Q: What does r²SCAN give for a (001) slab of DyFe2Al2B [P4/mmm] (remark: on (001), next to Al and Dy)?
A: The final-state energy for CH$_{4}$ dissociation onto adjacent sites (r2SCAN) is -1.03 eV.

Q: What does HSE06, as a correction to r²SCAN+rVV10 give for the (110) surface of SnGeO$_{4}$ [Cmmm] (remark: from the mean of two faces 0.4 eV apart; about 0.7 eV less on a face of like energy)?
A: The ionisation potential at the HSE06 level is 9.17 eV and the electron affinity χ of the lowest-energy surface calculated with HSE06 is 6.16 eV.

Task: estimate the G0W0 from r²SCAN result for Y3Si6N11 [P4bm] (start: r²SCAN).
Answer: min. E$_{g}$^dir (G0W0, r2SCAN start) 4.86 eV and r2SCAN-based G0W0 direct–fundamental gap difference 0.05 eV

Task: estimate the r²SCAN result for MgCdTe$_{2}$ [R3m].
Answer: calculated density 4.71 g/cc, E$_{compound}$ − E$_{competing}$ phases 2 meV/atom and E$_{coh}$ 2.64 eV per atom

Q: What does r²SCAN give for the (0001) surface of Ti$_{3}$C$_{2}$P [P6$_{3}$/mmc]?
A: The vacuum work function is 4.96 eV.

Task: estimate the r²SCAN result for the (010) surface of Ni$_{5}$Zn [Cmmm].
Answer: γ$_{surf}$ 2.16 J/m2

Task: estimate the r²SCAN+rVV10 result for rock-salt InN [Fm-3m].
Answer: shear modulus G 113 GPa and Young's modulus 283 GPa

Q: What does TASK give for HgGaAlS$_{4}$ [I$\bar{4}$]?
A: The calculated E$_{g}$^dir − E$_{g}$ (TASK) is 0.00 eV.

Q: What does r²SCAN+rVV10 give for the (001) surface of Ce$_{2}$BiN [P4/nmm]?
A: The γ$_{surf}$ is 0.49 J/m2.

Task: estimate the r²SCAN result for HfRh$_{6}$Al$_{5}$ [Cmmm].
Answer: total magnetic moment per atom 0.00 μB per atom

Q: What does r²SCAN give for Sr3Nb2O7 [I4/mmm]?
A: The heat of formation is -3.07 eV per atom.

Task: estimate the HSE06 result for HgCdTe$_{2}$ [I$\bar{4}$2d].
Answer: calculated band-gap energy 0.69 eV

Q: What does r²SCAN give for Hf$_{8}$Zr$_{7}$WO$_{32}$ [P1]?
A: The heat of formation is -3.63 eV per atom.

Task: estimate the evGW0 from r²SCAN result for Ag$_{2}$InGaS$_{4}$ [I$\bar{4}$].
Answer: minimum vertical QP gap in eigenvalue-only self-consistent GW with fixed W (evGW0) 2.05 eV

Q: What does r²SCAN give for Y$_{2}$FeAl$_{4}$Ge$_{2}$ [I4/mmm]?
A: The total magnetic moment per atom is 0.00 μB per atom.

Q: What does PBEsol give for Ti$_{3}$GeN$_{2}$ [P6$_{3}$/mmc]?
A: The atomic volume is 11.4 Å³/atom.